AlB2-type HfB2 (space group P6/mmm), +0.8% uniaxial strain along [0001] by MACE-MPA-0 (machine-learned potential) → E_strained − E_unstrained 0.698 meV/atom, σ (uniaxial, tension positive) 2.755 GPa
trigonal GaAlAsSb (space group P3m1, No. 156), uniaxially strained by -0.8% along [0001] by DFT-LDA → softest optical mode frequency at q = 0 (negative if unstable) 49.06 cm^-1
rhombohedral TaWCo3Cu (space group R3m, No. 160), +0.5% equibiaxial strain in (0001) by DFT (PBEsol) → DOS within ~0.2 eV of EF 1.289 states/eV per atom
6H-SiC, initialized in form 2 of P63mc by WC (remark: doubtful: it includes the strain energy of another functional's geometry) → ΔE relative to P63mc (form 1) 0.12 meV/atom
orthorhombic CO2 (space group C2221, No. 20) by DFT (PBEsol) → calculated smallest direct gap 6.913 eV
trigonal AlBNP (space group P3m1, No. 156) by DFT (PBE) (remark: doubtful) → orientationally averaged electronic relative permittivity εr,∞ 7.316, directionally averaged long-wavelength refractive index 2.705
rhombohedral HgZnSeTe (space group R3m, No. 160) by Stillinger-Weber (force field) → atomic volume 28.2 Å³ per atom
Ba2SnO4 (space group Pnma) by SevenNet-0 (machine-learned potential) → softest optical mode frequency at q = 0 (negative if unstable) -64.37 cm^-1
tetragonal Pb2FeNbO6 (space group P4/mmm, No. 123), -1.2% equibiaxial strain in (001) by CHGNet 0.3.0 (machine-learned potential) (remark: not the ground state) → atomic volume 13.1 Å³ per atom
trigonal CrZrHfN3 (space group P3m1, No. 156) by r2SCAN meta-GGA (remark: doubtful: it includes the strain energy of another functional's geometry) → enthalpy of formation -1.55 eV atom⁻¹
monoclinic Ge4SSe2Te (space group Pm, No. 6) by r2SCAN meta-GGA (remark: doubtful: it includes the strain energy of another functional's geometry) → enthalpy of formation -0.14 eV atom⁻¹
Mg2YCP (space group P4mm) by r²SCAN+rVV10 (remark: doubtful: it includes the strain energy of another functional's geometry) → enthalpy of formation -0.62 eV atom⁻¹
Ta2O5 (space group Pmm2) by HSE06@PBE → calculated band gap 3.80 eV; vs experimental value: Ta2O5 (phase not stated): band gap 4.0 eV
orthorhombic IrCo5 (space group Amm2, No. 38) by vdW-DF → DOS within ~0.2 eV of EF 1.100 states/eV per atom, spin polarization near EF -26.73 %, largest local spin magnetic moment μ_spin 1.724 μ_B
tetragonal Ag2In4Sn (space group I4mm, No. 107) by SevenNet-0 (machine-learned potential) → atomic volume 24.5 Å³ per atom
orthorhombic Hf2WN3 (space group Immm, No. 71), external pressure of 12 GPa by r2SCAN meta-GGA → DOS within ~0.2 eV of EF 0.295 states/eV per atom
hexagonal ZrN (space group P-6m2, No. 187) by r²SCAN+rVV10 (remark: doubtful: it includes the strain energy of another functional's geometry) → ΔE (vs. P63/mmc phase) 361.2 meV/atom
open-framework Si (Si24) (space group Cmcm), at 6 GPa by DFT (PBE) → distance from silicon to the furthest atom in its first coordination sphere 2.356 Å, relative volume variation -6.557 %
In2AlP2As (space group Imm2) by DFT (PBE) → hole conductivity effective mass (directional harmonic mean) 0.160 m0
trigonal ordered ZnSe0.5Te0.5 (space group P3m1, No. 156) by DFT (PBE) (remark: without LO-TO splitting) → highest-frequency Γ mode without LO–TO splitting 208 cm^-1
monoclinic GeSi5 (space group P2/m, No. 10) by HSE06 hybrid DFT → calculated band gap 1.15 eV
CdZnSSe (space group Pmc21), +1.2% uniaxial strain along [010] by MACE-MPA-0 (machine-learned potential) → atomic volume 25.0 Å³ per atom
cubic ordered Ga0.75Al0.25N (space group P-43m, No. 215), uniaxially strained by +1% along [111] by DFT (PBEsol) → E_strained − E_unstrained 1.243 meV/atom, σ (uniaxial, tension positive) 3.699 GPa
tetragonal HfZrNbN3 (space group I4mm, No. 107) by DFT (PBEsol) (remark: doubtful: the average over energy may be far from the value at the Fermi level itself, and can even change the other way) → DOS within ~0.2 eV of EF 0.360 states/eV per atom
rhombohedral LiNO3 (space group R-3c, No. 167) by HSEsol → calculated smallest direct gap 5.385 eV
orthorhombic Rb2Bi3 (space group Fmmm, No. 69) by r2SCAN meta-GGA → enthalpy of formation -0.39 eV atom⁻¹
WMo3 (space group P2/m), +3% biaxial strain in the (001) plane by DFT (PBEsol) → atomic volume 16.0 Å³ per atom
Si5CGe4 (space group Imm2), +0.5% biaxial strain in the (001) plane by r²SCAN+rVV10 → E_strained − E_unstrained 0.536 meV/atom, direction-averaged in-plane stress σip (positive for tension) 0.920 GPa
hexagonal SbVS4 (space group P-6m2, No. 187) by DFT-LDA → magnetic moment 0.07 μB/atom
HfZrO4 (space group P-4m2) by DFT (PBEsol) → softest optical mode frequency at q = 0 (negative if unstable) 98.33 cm^-1, orientationally averaged electronic relative permittivity εr,∞ 5.365
tetragonal CoPtCu2 (space group P4mm, No. 99) by DFT (PBEsol) → atomic volume 12.2 Å³ per atom
rhombohedral Zn2N (space group R-3m, No. 166) by PBE+D3(BJ) → enthalpy of formation 0.36 eV atom⁻¹